Computed values

NH2/NH-terminated amorphous Si3N4 (4.3 NH2/nm², 4.3 NH/nm²), reaction Hhfac → hfac* + H* (by O-H scission, opening one of the surface's Si-N bonds; Hhfac = hexafluoroacetylacetone (enol)), 1.16 nm² cell by r2SCAN+rVV10 (remark: its edge-sharing tetrahedra may be unusually reactive; one patch of a glass that a learned potential made; the slab has a lower form) → H–N bond length of the newly formed bond in the product 1.01 angstrom, O–Si bond length of the newly formed bond in the product 1.71 angstrom
clean (100)-oriented TiN surface, reaction SiMe3(OMe) → C4H11OSi* + H* (by C-H scission, with the H going to the surface's N; SiMe3(OMe) = methoxytrimethylsilane), 1.16 nm² cell by r2SCAN+rVV10 → H–N bond length of the newly formed bond in the product 1.03 angstrom